First-principles data

With r²SCAN, we obtain for LaSiBO5 (P31) a D_calc of 4.64 g cm⁻³, a decomposition energy (negative if stable) of -26 meV per atom and a cohesive energy of 6.87 eV per atom.